C8H9NOS [P-1] by r²SCAN+rVV10 -> energy above the ground-state hull 189 meV atom⁻¹, crystal binding energy relative to isolated atoms 4.80 eV atom⁻¹, D_calc 1.45 g/cm3